A 2D form of ordered Sn0.5Ge0.5Sb2Te4 (strained +2% along both in-plane axes) was studied in SCAN, where its electron affinity equals 4.49 eV.